Calculated properties

We ran LDA on a Re substitutional on Sb (Re_Sb) (site 1 of 2) in hexagonal GST-147 (substituted fraction x = 1/12) (remark: doubtful) and found that its net μ_spin per cell is 0.445 μB and its largest atomic spin magnetic moment is 0.168 μB.
When the (11-20) RhTeS₂ surface [#166] (7.1 Å thick) is calculated with HSE06, the theoretical energy gap is 0.0 eV.
When a Zn substitutional on Li (Zn_Li) in LiBaSb (lithium barium antimonide) [#194] (substituted fraction x = 1/8) is calculated with LDA (remark: doubtful), the energy of substitution is 1.4 eV.
When neutral Ga on the Zr site (Ga_Zr) (9-fold site) in intermetallic Zr₂Cu₂Ga₃ [#11] (28-atom supercell) is calculated with HSE06, the mean density of states in a window of roughly ±0.4 eV centred on EF is 0.298 states/eV per atom.
We ran r²SCAN on the (100) surface of Li2PbGeSe4 [I-42m] (6.8 Å film) and found that its theoretical Eg (direct) is 2.059 eV.
We ran HLE16 on a Si substitutional on P (Si_P) in SrGeP₂O₈ [#12] (substituted fraction x = 1/8) and found that its net μ_spin per cell is 0.999 μB and its largest atomic spin magnetic moment is 0.719 μB.
We ran PBEsol on neutral Ni on the Au site (Ni_Au) in intermetallic ScNi₄Au [#216] (24-atom supercell) and found that its mean density of states in a window of roughly ±0.4 eV centred on EF is 1.233 states/eV per atom, its electron spin polarization in an energy window around EF is -7.50 %, its net μ_spin per cell is 1.042 μB and its largest atomic spin magnetic moment is 0.263 μB.
We ran r²SCAN on a Pb substitutional on Cu (Pb_Cu) in stannite copper zinc tin sulfide (substituted fraction x = 1/10) and found that its a is 5.468 Å, its length of lattice vector c is 11.05 Å, its average distance from the dopant site to its 4 nearest neighbors is 2.781 Å and its relative change in mean atomic volume is 4.268 %.
We ran r²SCAN on intermetallic Cs₃Rb₂AuBi₂ [#166] and found that its electron effective mass m* is 0.18 mₑ.
When neutral N in an interstitial position (Nᵢ) in CaNiRuGe₂ (calcium nickel ruthenium germanide) [#119] (25-atom supercell) is calculated with r²SCAN, the maximum displacement of a host atom from its unrelaxed position is 0.479 Å.
When HfZrSn [Pnma] is calculated with r²SCAN, the E_f is -0.4 eV atom⁻¹.
We ran HSE06 on a Zn substitutional on Mg (Zn_Mg) (5-fold site) in Mg₅Si₃ (magnesium silicide) [#140] (substituted fraction x = 1/40) (remark: doubtful: the cell isn't fully relaxed) and found that its energy of substitution is 0.6 eV.
We ran r²SCAN+SOC on Cu substituting for Ag in hcp Ag [P63/mmc] (1 in 36) and found that its energy of substitution is 0.4 eV.
When Hf₆P₃SeS₅ [#8] is calculated with rev-vdW-DF2, the mean density of states in a window of roughly ±0.4 eV centred on EF is 0.290 states/eV per atom and the energy relative to the composition-weighted average of Hf₂PSe₂ and Hf₂PS₂ in their R-3m forms is 0.683 meV per atom.
When Ca₂SF₂ [#164] is calculated with SG4 (remark: doubtful: it includes the strain energy of another functional's geometry), the E_f is -3.1 eV atom⁻¹.
When a (110)-oriented film of intermetallic IrNiCuAl (roughly 8 Å in thickness, outermost Al sites occupied by Ga) is calculated with PBEsol, the mean density of states in a window of roughly ±0.2 eV centred on EF is 0.738 states/eV per atom.